We ran transition-state theory on HSE06-D3(BJ)//r²SCAN+rVV10 on H2 adsorbed on Ru(C6H6)(chd)-exposed amorphous HfO2 (6.7 OH·nm⁻²) carrying O-Ru(C6H6)(chd·H)* from reaction with O-H* (1.19 nm² cell, gas at 10 Pa) (remark: not checked against measurements; one patch of a glass that a learned potential made) and found that its base-10 logarithm of the equilibrium fractional coverage of the intact adsorbate at 250 °C, without reactions is -7.0.
We ran r²SCAN+rVV10 on the reaction O-H* + Ru(EtCp)2 → O-Ru(EtCp)* + EtCpH (Ru(EtCp)2 = bis(ethylcyclopentadienyl)ruthenium) at a full inhibitor layer of (3-aminopropyl)triethoxysilane (bound by APTES + H* → SiC7H18NO2* + C2H6O; 0.7 per nm²) on methylated amorphous SiO2 with 2.8 Si-CH3/nm² and 1.4 OH/nm² (model of SiOCH) (1.45 nm² cell) (remark: one patch of a glass that a learned potential made; the slab may have a lower form) and found that its Bader net atomic charge of the reacting O at the saddle point is -1.45 e, its Bader net atomic charge of the reacting H at the saddle point is 0.42 e, its Bader net atomic charge of the reacting Ru at the saddle point is 0.79 e and its Bader net atomic charge of the reacting C at the saddle point is -0.21 e.
When tetrakis(dimethylamido)hafnium adsorbed on a full inhibitor layer of octylphosphonic acid (bound by OctPO3H2 → PC8H18O3* + ½ H2; 5.7 per nm²), less one molecule per cell, on bare Ru(0001) (1.57 nm² cell, gas at 10 Pa) is calculated with transition-state theory on optB88-vdW//r²SCAN+rVV10 (remark: not checked against measurements; the reference layer relaxed to a lower form; with estimated vibrations), the base-10 logarithm of the equilibrium fractional coverage of the intact adsorbate at 250 °C, without reactions is -6.3.
When the reaction [C4H9S]* + HfCp(OMe)3 → OMe* + [C4H9S]Hf(C5H5)(OMe)2 (HfCp(OMe)3 = (cyclopentadienyl)trimethoxohafnium) at a full inhibitor layer of butanethiol (bound by BuSH → C4H9S* + ½ H2; 6.1 per nm²), less one molecule per cell, on clean Cu(111) surface (1.48 nm² cell) is calculated with rev-vdW-DF2//r²SCAN+rVV10 (remark: not checked against measurements; from a constrained structure, not a true saddle), the transition-state energy referenced to the reactants at infinite separation is 2.83 eV and the barrier height measured from the adsorbed state is 3.50 eV.
When the reaction [C5H14NSi]* + ZrCp(NMe2)3 → NMe2* + [C5H14NSi]Zr(C5H5)(NMe2)2* (ZrCp(NMe2)3 = (cyclopentadienyl)tris(dimethylamido)zirconium) at a full inhibitor layer of (dimethylamino)trimethylsilane (bound by SiMe3(NMe2) → SiC5H14N* + ½ H2; 2.0 per nm²) on clean W(110) surface (1.48 nm² cell, gas at 10 Pa) is calculated with transition-state theory on r²SCAN+rVV10 (remark: not checked against measurements; from a constrained structure, not a true saddle; the final products' energy is unknown; with estimated vibrations), the log10 of the site-normalised net rate (s⁻¹) at 150 °C, parallel reactions not considered is -34.4, the log10 of the site-normalised net rate (s⁻¹) at 250 °C, parallel reactions not considered is -29.2 and the log10 of the site-normalised net rate (s⁻¹) at 350 °C, parallel reactions not considered is -25.6.
When the reaction F* + MoCl5 → Cl* + MoFCl4 on TiN(111), with a full layer of F in the places of the next N (0.93 nm² cell) is calculated with RPBE//r²SCAN+rVV10 (remark: not checked against measurements), the reaction energy to the adsorbed products, relative to the separated reactants is 0.68 eV, the reaction energy from the separated reactants to the separated products is 0.08 eV and the E_des of the gaseous product is -0.59 eV.
We ran transition-state theory on HSE06-D3(BJ)//r²SCAN+rVV10 on bis(cyclopentadienyl)ruthenium adsorbed on 4H-SiC(0001) surface with one OH group bonded to each topmost Si (0.98 nm² cell, gas at 10 Pa) (remark: not checked against measurements; on the hexagonally stacked one of this polytype's two terraces) and found that its base-10 logarithm of the equilibrium fractional coverage of the intact adsorbate at 250 °C, without reactions is -7.5.
When the reaction C6H6N* + H* → aniline at a full inhibitor layer of aniline (bound by aniline + OH* → C6H6N* + H2O; 4.9 per nm²) on hydroxylated w-ZnO(0001) with 5.6 bridging OH nm⁻² (1.44 nm² cell) is calculated with transition-state theory on HSE06-D3(BJ)//r²SCAN+rVV10 (remark: r2SCAN+rVV10 missed its lab check on layers' densities and losses; the initial surface has a lower form; the loss may only thin the layer; the polar slab has an unscreened field), the log10 of the site-normalised net rate (s⁻¹) at 150 °C, parallel reactions not considered is -9.2, the log10 of the site-normalised net rate (s⁻¹) at 250 °C, parallel reactions not considered is -4.9, the log10 of the site-normalised net rate (s⁻¹) at 350 °C, parallel reactions not considered is -2.0 and the log10 of the site-normalised net rate (s⁻¹) at 450 °C, parallel reactions not considered is 0.0.